Simulation summary

TiRuNiAl (F-43m) by PET-OMat-S (machine-learned potential) (remark: without LO-TO splitting) -> highest zone-center phonon 314 cm⁻¹
Sc2In2YN5 (R3m) by DFT (PBEsol) -> static dielectric constant 46.0
BeTe (F-43m), +2.25% shear deformation between [110] and [001] by DFT (PBEsol) -> computed smallest direct gap 3.343 eV; vs observed: unstrained BeTe (F-43m): smallest direct gap 4.1 eV (298 K)
Rb3ClI2 (P-3m1) by r2SCAN+D4 -> volume 44.7 Å³ per atom
Ba2Cu2Cd2S5 (C2/m) by DFT (r2SCAN) -> formation energy -1.27 eV per atom
In2Ga3N3Bi2 (R3m) by DFT (PBEsol) -> density of states within about 0.2 eV of the Fermi level 0.305 states/eV per atom
Mo6IrCu (P4/mmm) by hybrid DFT (HSE06) -> computed band gap 0.00 eV
MgRh2B2 (I4/mmm) by DFT (LDA) -> volume 11.3 Å³ per atom
HgZnTe2 (P-4m2) by DFT (r2SCAN) -> formation energy -0.37 eV per atom
In2Sb2TeS3Se2 (Pm) by HSE06+D3(BJ) (remark: doubtful: the cell and its end members may not have kept one structure) -> energy of mixing from InSbS2Se and InSbTe2Se in the P21/m structure 40.75 meV/atom
K2Bi2O5 (P1) by DFT (PBEsol) -> electron effective mass 2.11 electron masses
BaAl (Imma) by rev-vdW-DF2 -> density of states within about 0.2 eV of the Fermi level 0.641 states/eV per atom, mean Fermi velocity 4.946 10⁵ m/s